DFT results

According to HSE, orthorhombic BaCu2SiSe4 (space group I222, #23) (-0.8% uniaxial strain parallel to [100]) has a longest Ba bond length in the first coordination shell of 3.402 Å and a mean strain normal to the load axis of 0.280 %.